Simulation summary

Task: estimate the ωB97M-V//PBE0-D3(BJ) result for the gas-phase reaction Pt(CH3)3Cp → Pt(CH3)2 + cyclo[CH(CH3)CHCHCHCH] (remark: this method missed its lab check on main-group barriers).
Answer: enthalpy of activation at 298 K for a single step 196.6 kJ/mol

Q: What does ωB97M-V//ωB97X-D3(BJ) give for the homogeneous gas reaction in which BCl3 and SiH3N(CH3)2 swap ligands to yield BCl2N(CH3)2 and SiH3Cl (remark: not checked against measurements)?
A: The enthalpy of the singlet transition state relative to the separated reactants at 298 K is -29.5 kJ/mol.

Task: estimate the r2SCAN-D4//PBE0-D3(BJ) result for the gas-phase reaction BiH2(NEtMe) → BiH2(NHMe) + C2H4 (remark: not checked against measurements).
Answer: ΔH‡ (298 K), one step 225.3 kJ/mol

Q: What does PW6B95-D3(BJ)//ωB97X-D3(BJ) give for the gas-phase protolysis MoO2Cl2 + CH3CH(CH3)OH → MoO2(CH3CH(CH3)O)Cl + HCl (remark: the same calculation in ωB97M-V missed its lab check on activation energies)?
A: The enthalpy of the singlet transition state relative to the separated reactants at 298 K is 22.1 kJ/mol.

Q: What does r2SCAN-D4//PBE0-D3(BJ) give for the gas-phase reaction CH3C(NH)NH2 → CH3CN + NH3 (remark: the same calculation in ωB97M-V missed its lab check on main-group barriers)?
A: The enthalpy of activation at 298 K for a single step is 258.9 kJ/mol.

Q: What does CCSD(T)//PBE0-D3(BJ) give for the gas-phase reaction SiH3(OiPr) → SiH4 + Me2CO (remark: not checked against measurements)?
A: The ΔH‡ (298 K), one step is 287.0 kJ/mol.

Q: What does ωB97M-V//ωB97X-D3(BJ) give for the homogeneous gas reaction in which BBr3 and Si2H6 swap ligands to yield BHBr2 and SiH3SiH2Br (remark: not checked against measurements)?
A: The enthalpy of the singlet transition state relative to the separated reactants at 298 K is 74.0 kJ/mol.

Q: What does ωB97M(2)//PBE0-D3(BJ) give for the gas-phase reaction SiH(NMe2)3 + NH3 → SiH(NH2)(NMe2)2 + HNMe2 (remark: not checked against measurements; the barrier from the reactants' complex may be much higher)?
A: The one-step activation enthalpy at 298 K relative to the separated reactants is 110.4 kJ/mol.

Q: What does PW6B95-D3(BJ)//ωB97X-D3(BJ) give for the gas-phase abstraction Ir(MeCp)(chd) + NH2 → Ir(cyclo[C(CH2)CHCHCHCH])(chd) + NH3 (chd: 1,3-cyclohexadiene) (remark: the same calculation in ωB97M-V missed its lab check on activation energies)?
A: The doublet TS enthalpy relative to isolated reactants (T = 298 K) is 14.8 kJ/mol.

Q: What does r2SCAN-D4//ωB97X-D3(BJ) give for the gas-phase abstraction IrH(CO)4 + OH → Ir(CO)4 + H2O (remark: the same calculation in ωB97M-V missed its lab check on activation energies; strong spin-orbit coupling is left out)?
A: The doublet TS enthalpy relative to isolated reactants (T = 298 K) is -15.2 kJ/mol.

Q: What does PBE0-D3(BJ) give for the gas-phase reaction ZnF2 + H2S → ZnF(SH) + HF (remark: not checked against measurements; the reactants first form a complex; the barrier from the reactants' complex may be much higher)?
A: The one-step activation enthalpy at 298 K relative to the separated reactants is -24.3 kJ/mol and the S(TS) − ΣS(separated reactants) at 298 K and 1 bar, one step is -124 J/(mol K).

Q: What does PW6B95-D3(BJ)//ωB97X-D3(BJ) give for the gas-phase proton-transfer reaction Ga(CH3)3 + H2O2 → Ga(CH3)2(OOH) + CH4 (remark: the same calculation in ωB97M-V missed its lab check on activation energies)?
A: The enthalpy of the singlet transition state relative to the separated reactants at 298 K is 34.1 kJ/mol.

Task: estimate the CCSD(T)//PBE0-D3(BJ) result for the gas-phase reaction InH2(CF3) → InH + CHF3 (remark: not checked against measurements).
Answer: ΔH‡ (298 K), one step 209.2 kJ/mol

Q: What does r2SCAN-D4//PBE0-D3(BJ) give for the gas-phase reaction Rh(iPr-amd)(chd) + NH3 → Rh(NH2)(chd) + HiPr-amd (chd: 1,3-cyclohexadiene, iPr-amd: N,N'-diisopropylacetamidinato) (remark: not checked against measurements; the saddle lies below the separated products; the barrier from the reactants' complex may be much higher)?
A: The one-step activation enthalpy at 298 K relative to the separated reactants is -2.3 kJ/mol.

Task: estimate the rev-vdW-DF2//PBE0-D3(BJ) result for the gas-phase reaction SiF2I2 → SiF2 + I2 (remark: the same calculation in ωB97M-V missed its lab check on main-group barriers).
Answer: enthalpy of activation at 298 K for a single step 274.4 kJ/mol

Task: estimate the r2SCAN-D4//PBE0-D3(BJ) result for the gas-phase reaction IrCl(PF3)2 + H2 → IrH(PF3)2 + HCl (remark: not checked against measurements; the saddle lies below the separated products; oxidative addition wasn't searched).
Answer: one-step activation enthalpy at 298 K relative to the separated reactants 46.2 kJ/mol